Formula  Case  Theory  Remark  O transfer energy from the film into the electrode [eV]
ferroelectric o-phase (Pca21) ZrO$_{2}$ (001) layer between two grounded Ti-terminated TiN (111) contacts  8 cation planes thick, rock-salt TiN strained to fit the film, abrupt single-domain model, polarization counted from cubic fluorite, polarized from bottom to top, with one O moved from the film's outermost layer into the electrode at the bottom interface, one per 80 Å², neutral cell  RPBE on r²SCAN+rVV10 geometries  the same calculation in r2SCAN+rVV10 missed its lab check; an electrode reconstructed; the defect may be spread over several sites  0.46
a shorted capacitor of polar (Pca21) Hf0.5Zr0.5O2 (001) between Zr(0001) electrodes  8 cation planes thick, ordered alloy, hcp Zr strained to fit the film, abrupt single-domain model, polarization counted from cubic fluorite, polarized from bottom to top, with one O moved from the film's outermost layer into the electrode at the bottom interface, one per 79 Å², neutral cell  LDA on r²SCAN+rVV10 geometries  the same calculation in r2SCAN+rVV10 missed its lab check; the electrode is strained by up to 6.6%; an electrode reconstructed  -0.28
short-circuited Ir(110)/ZrO$_{2}$(001)/Ir(110) capacitor with a polar Pca2_1 film  8 cation planes thick, fcc Ir strained to fit the film, abrupt single-domain model, polarization counted from cubic fluorite, polarized from bottom to top, with one O moved from the film's outermost layer into the electrode at the top interface, one per 80 Å², neutral cell  PBEsol on r²SCAN+rVV10 geometries  the same calculation in r2SCAN+rVV10 missed its lab check; an electrode reconstructed; the defect may be spread over several sites; includes a change in the film far from the defect; includes a slide or shear of the stack  4.61